Calculated properties

compound & space group & method & result \\
\hline
Pd8GaSi2 & C2/m & r²SCAN & formation energy -0.58 eV atom⁻¹ \\
MnSnO$_5$P & P$\bar{1}$, triclinic & r2SCAN+U & formation energy relative to the convex hull 56 meV per atom; calculated density 5.06 g cm⁻³; formation energy per atom including spin-orbit coupling -2.192 eV atom⁻¹ \\